Compound, System, Theory, Remark, Result
amorphous HfO2 on single-layer WS2, "O vacancy (charge +2; 3.2 Å into the amorphous HfO2 from the interface; nearest its centre are Hf at 2.1 Å, Hf at 2.2 Å and O at 2.2 Å) in a stack", PBEsol on HSE06+D3(BJ) geometries, atoms' shifts narrowly missed their lab check; one small model of the interface, "defect-induced O 1s XPS binding energy shift in the initial-state approximation for the one atom of the higher-valued of 2 types located 3.3 Å from the center of the defect 0.42 eV; initial-state O 1s binding energy shift due to the defect, for a single atom 3.4 Å from the defect centre 0.42 eV; initial-state Hf 4f binding energy shift due to the defect, for a single atom 3.5 Å from the defect centre 0.39 eV; initial-state O 1s binding energy shift due to the defect, for a single atom 3.6 Å from the defect centre 0.25 eV"
m-HfO2(001)/a-SiO2 heterostructure, "O vacancy (charge 0; 4.6 Å into the amorphous SiO2 from the interface; nearest its centre are Si at 1.3 Å, Si at 1.4 Å and O at 2.2 Å) in a stack", PBEsol on HSE06 geometries, atoms' shifts narrowly missed their lab check; one small model of the interface, "defect-induced O 1s XPS binding energy shift in the initial-state approximation for the one atom of the higher-valued of 2 types located 2.7 Å from the center of the defect 0.06 eV; initial-state Si 2p binding energy shift due to the defect, for a single atom 3.0 Å from the defect centre 0.00 eV; initial-state O 1s binding energy shift due to the defect, for a single atom 3.0 Å from the defect centre 0.04 eV; initial-state O 1s binding energy shift due to the defect, for a single atom 3.1 Å from the defect centre 0.08 eV; initial-state Si 2p binding energy shift due to the defect, for a single atom 3.3 Å from the defect centre -0.02 eV; initial-state Si 2p binding energy shift due to the defect, for a single atom 3.4 Å from the defect centre 0.02 eV"
amorphous HfO2 on amorphous Al2O3, "O vacancy with added F (charge +1; 0.1 Å into the amorphous Al2O3 from the interface; nearest its centre are F at 0.0 Å, Al at 1.9 Å and Hf at 2.1 Å) in a stack", PBEsol on HSE06 geometries, atoms' shifts narrowly missed their lab check; one small model of the interface; includes a wider rearrangement of the stack; atoms move off their sites, "initial-state O 1s binding energy shift due to the defect, for a single atom 2.9 Å from the defect centre 0.16 eV; initial-state O 1s binding energy shift due to the defect, for a single atom 3.0 Å from the defect centre 0.12 eV; initial-state O 1s binding energy shift due to the defect, for a single atom 3.1 Å from the defect centre -0.52 eV; initial-state Al 2p binding energy shift due to the defect, for a single atom 3.1 Å from the defect centre 0.32 eV; initial-state Al 2p binding energy shift due to the defect, for a single atom 3.2 Å from the defect centre 0.07 eV; initial-state O 1s binding energy shift due to the defect, for a single atom 3.2 Å from the defect centre -0.78 eV"
model 2 of an amorphous SiO2 film on amorphous InGaZnO4, "O vacancy with added H (charge +3; 2.4 Å into the amorphous InGaZnO4 from the interface; nearest its centre are H at 0.0 Å, O at 1.0 Å and O at 1.9 Å) in a stack", PBEsol on HSE06 geometries, atoms' shifts narrowly missed their lab check; one small model of the interface; includes a wider rearrangement of the stack; an unsure alignment; atoms move off their sites; the passivant doesn't stay bonded at the defect, "initial-state O 1s binding energy shift due to the defect, for a single atom 1.0 Å from the defect centre 1.05 eV; initial-state O 1s binding energy shift due to the defect, for a single atom 1.9 Å from the defect centre 0.68 eV; initial-state Ga 2p binding energy shift due to the defect, for a single atom 2.3 Å from the defect centre 1.14 eV; initial-state O 1s binding energy shift due to the defect, for a single atom 2.9 Å from the defect centre 0.37 eV; initial-state In 3d binding energy shift due to the defect, for a single atom 3.0 Å from the defect centre 0.49 eV; initial-state Zn 2p binding energy shift due to the defect, for a single atom 3.0 Å from the defect centre 0.71 eV"